Computed values

bcc Fe in Im-3m, (001) surface, 9.9 Å film / DFT-PBE / surface energy per unit area 2.56 J m⁻²; vs observed: Fe (Im-3m): mean surface energy = 2 J/m²
Al2S3 in R-3c, #167, (0001) surface, 10.9 Å thick film / DFT (LDA) (remark: doubtful: it includes the strain energy of another functional's geometry) / surface energy per unit area 0.38 J m⁻²